Simulation summary

DFT (r2SCAN) run on orthorhombic Sr3Pd2Cu in Pnma finished: DOS at E_F = 0.52 per eV per atom
DFT (r2SCAN) run on MgAu2Zn in P4/mmm finished: DOS at E_F = 0.25 per eV per atom
DFT (r2SCAN) run on orthorhombic Y3S4 in Cmmm finished: DOS at E_F = 0.23 per eV per atom
DFT (r2SCAN) run on orthorhombic HfVSi in Pnma finished: DOS at E_F = 0.58 per eV per atom
r²SCAN+rVV10 run on monoclinic As2TeSe6 in C2/m finished: DOS at E_F = 0.43 per eV per atom
DFT (r2SCAN) run on cubic TiRuRhZn in F-43m finished: DOS at E_F = 0.69 per eV per atom
DFT (r2SCAN) run on tetragonal Ba2GdO4 in I4/mmm finished: DOS at E_F = 0.65 per eV per atom
DFT (r2SCAN) run on tetragonal La4Ga in P-421c finished: DOS at E_F = 1.07 per eV per atom
DFT (r2SCAN) run on monoclinic Sm2Cr2C3 in C2/m finished: DOS at E_F = 0.49 per eV per atom
DFT (r2SCAN) run on cubic HfCo4Ag in F-43m finished: DOS at E_F = 1.01 per eV per atom
DFT (r2SCAN) run on NiCoSe4 in P21/c finished: DOS at E_F = 0.23 per eV per atom
r²SCAN+rVV10 run on rhombohedral Nb3WTe7Se in R3m finished: DOS at E_F = 0.31 per eV per atom